DFT results

- HfZrO4 (Pc): DFT (PBEsol) lattice constant a 5.048 Å, lattice constant b 5.026 Å, lattice constant c 5.231 Å, density 8.351 g/cm³, mean distance to the nearest neighbour 2.060 Å, β of the conventional cell 90.19 °
- ZrSn3Se8 (P-3m1, No. 164): PBE+D3(BJ) energy of formation -0.57 eV/atom
- ordered Sc0.5Al0.5N (P-4m2, No. 115): r2SCAN meta-GGA volume 12.4 Å³/atom
- ordered Hf0.5Ti0.5Si2 (Amm2, No. 38): DFT (PBEsol) density of states within about 0.4 eV of the Fermi level 0.276 states/eV per atom
- La2AlGaO6 (R-3): DFT (PBE) mean electron mass 1.62 m_e
- ordered Cd0.5Zn0.5Te (P3m1, No. 156): DFT-LDA (remark: doubtful: it includes the strain energy of another functional's geometry) energy of formation -0.34 eV/atom
- Al6As5P (P31m, No. 157), (10-10) surface, 6.0 Å film: WC electron affinity 4.39 eV
- Ta2NbC3 (Immm): DFT (PBEsol) volume 11.0 Å³/atom